Calculated properties

We ran r²SCAN on the Pd-Al compound PdAl [#62] and found that its density is 7.72 g/cm³, its decomposition energy ΔE_d (compound minus competing phases) is 109 meV atom⁻¹, its cohesive energy per atom is 4.66 eV/atom and its electronic DOS g(E_F) is 0.23 per eV per atom. When PdAl (rhombohedral, R-3) is measured, the density is 7.75 g/cm³ (298 K, X-ray density, X-ray diffraction).
We ran r²SCAN on the palladium germanide Pd₈Ge [#139] and found that its mean atomic volume is 15 A^3/atom.